Crystal & Space group & Functional & Result \\
\hline
TiSn3O8 & Immm & HSE12s & highest Γ-point phonon frequency of the simulation cell 814.4 cm⁻¹; excess enthalpy over a mechanical mixture of P42/mnm SnO₂ and P42/mnm TiO₂ 24.23 meV/atom \\
Ga₂STe₂ & Cc, no. 9 & GGA-PBEsol & cell volume per atom 28.1 Å^3/atom \\